When Cr3V [Fm-3m] is calculated with MACE-MPA-0 (machine-learned potential), the enthalpy of mixing ΔH_mix with respect to pure Im-3m vanadium and Im-3m chromium is -49.90 meV atom⁻¹.